bixbyite indium(III) oxide, Bi<sub>In</sub> defect, charge +1, spin 1/2, on the In site with 6 O at a mean 2.19 Å, about C2 symmetry, nucleus: In with 6 O at 2.13 to 2.22 Å, 3.89 Å from the atom with the most spin, mean of 2 alike by hybrid DFT (HSE06) (remark: the isotropic part lacks core polarization) → ¹¹⁵In isotropic hyperfine constant 15.6 MHz, axial hyperfine parameter b for indium-115 (with A∥ = a + 2b) 1.23 MHz